DFT results

* Ru(10-10) without adsorbates, recoil ejection of Ru from the surface, Ru given 8.884 eV along the outward surface normal, 10 Ru-Ru bonds to the rest of the surface, Δz = 0.68 Å below the highest atom, 0.92 nm² cell, 0 K, single run: r²SCAN molecular dynamics maximum force opposing ejection of the Ru atom 3.09 eV/Å, upward displacement of the Ru atom at maximum force 2.63 Å, angle between the flight direction and the surface normal as the Ru comes clear 1 deg, parallel kinetic energy E_∥ of Ru on clearing the surface 0.00 eV, kinetic energy E_k of the slab as the ruthenium atom comes free of the surface 0.34 eV, maximum displacement magnitude among slab atoms when the Ru recoil has just cleared the surface 0.12 Å